Computed values

SG4 predicts that Pd2Ti3W (space group Cmmm, No. 65) (at 4.5 GPa) has a volume of 14.9 Å³ per atom.

HSE06 gives SnGe2C (space group R3m) an elastic constant C33 of 225.9 GPa, an elastic constant C44 of 55.13 GPa, a Poisson's ratio (Hill average) of 0.216, a Vickers hardness (empirical estimate) of 10.08 GPa, a longitudinal speed of sound in a polycrystal of 5.564 km/s and a transverse speed of sound in a polycrystal of 3.350 km/s.

PET-OMat-S (machine-learned potential) predicts that Ba3Br2N4Sr (space group P1, No. 1) has a lowest optical phonon at the zone centre (negative if imaginary) of 59.02 cm⁻¹.

HSE06 gives Ga2PbS2Se2 (space group Cccm, No. 66) a volume of 25.2 Å³ per atom.

HSE06 gives MnPd3 (space group Pm-3m, No. 221) (on the lattice of MnNi3) a net magnetic moment of 1.28 μB per atom.

MACE-MPA-0 (machine-learned potential) predicts that GaIn3P2Sb2 (space group Cm, No. 8) has a volume of 29.4 Å³ per atom.

PET-MAD-S 1.6+D3(BJ) (machine-learned potential) predicts that chalcopyrite BCuS2 has a formation energy of -0.53 eV per atom.

PET-OMAD-S (machine-learned potential) gives SeSnTe3Zn3 (space group P4/mmm, No. 123) a shear modulus (Hill average) of 26.49 GPa, a Young's modulus (Hill average) of 68.34 GPa, an elastic constant C11 of 86.29 GPa, an elastic constant C12 of 48.49 GPa, an elastic constant C13 of 30.17 GPa and an elastic constant C33 of 98.27 GPa.

r²SCAN+D3(BJ) gives AcK2LaS4 (space group P2/m, No. 10) (remark: without LO-TO splitting) a highest zone-center phonon frequency of 258 cm⁻¹.

SevenNet-0 (machine-learned potential) predicts that O4Sc2Sr (space group P21/m, No. 11) (remark: without LO-TO splitting) has a highest zone-center phonon frequency of 557 cm⁻¹.

CAM-B3LYP+SOC gives chalcopyrite P2SnZn (space group I-42d, No. 122) a volume of 22.8 Å³ per atom.

r²SCAN+D3(BJ) gives Bi2SSb2SeTe4 (space group Cm, No. 8) (-1% uniaxial strain along [001]) a longest distance from S to its first shell of neighbours of 2.822 Å and a mean transverse strain of 0.338 %.

LDA predicts that HfMoZr (space group P3m1, No. 156) (remark: doubtful) has a mean Fermi velocity of 3.261 10⁵ m/s.

SevenNet-l3i5 (machine-learned potential) predicts that Hg4SSe2Te (space group Cmmm, No. 65) has a bulk modulus of 57 GPa.

optB86b-vdW predicts that N2NbY (space group P63/mmc, No. 194) (+1.5% biaxial strain in the (0001) plane) (remark: doubtful: the gap is so narrow that the bands may be crossed or inverted) has a computed band gap of 0.06 eV.

PBEsol gives Be2CdTe6Zn3 (space group P3m1, No. 156) (+4.5% shear strain between [1-100] and [11-20]) an energy relative to the unstrained cell of 4.477 meV/atom and a shear stress of 1.184 GPa.

r²SCAN-L predicts that Ga2PdPtTi2 (space group P-6m2, No. 187) (at 4 GPa) has a computed band gap of 0.00 eV.

r²SCAN gives GeSSeSn (space group Pmmn, No. 59) (at 1 GPa) a volume of 23.9 Å³ per atom.

HISS gives HfTa (space group Fd-3m, No. 227) a computed band gap of 0.00 eV.

PBEsol predicts that InNiSn (space group P4/nmm, No. 129) has an elastic constant C33 of 197.8 GPa, an elastic constant C44 of 38.55 GPa, a Drude plasma energy (mean over directions) of 5.486 eV, a Drude plasma energy (in the basal plane) of 5.885 eV, a Drude plasma energy (along c) of 4.585 eV and a resistivity times mean free path, ρλ (mean over directions) of 13.04 10⁻¹⁶ Ω m².

HSE06 predicts that AlCu2GaS3Se (space group P1, No. 1) has a volume of 19.6 Å³ per atom.

PET-OMat-S (machine-learned potential) gives Al2As4Ga3Sb (space group R3m, No. 160) (remark: without LO-TO splitting) a highest zone-center phonon frequency of 357 cm⁻¹.

HISS predicts that PdPtSi4 (space group P4/mmm, No. 123) (at 5 GPa) has a computed band gap of 0.00 eV.

WC gives BaCuTe2 (space group I-4m2, No. 119) a formation energy of -0.86 eV per atom.